Within hybrid DFT (HSE06), In2B2PAs3 (Cm, No. 8) (+1.5% (010) biaxial strain) is found to have a calculated bandgap energy of 0.44 eV.
Measurements on unstrained AgAlO2 (orthorhombic β, Pna21) find a band gap of 2.95 eV. orthorhombic silver aluminium oxide (+0.5% (001) biaxial strain) was studied in hybrid DFT (HSE06), where its calculated bandgap energy equals 2.39 eV.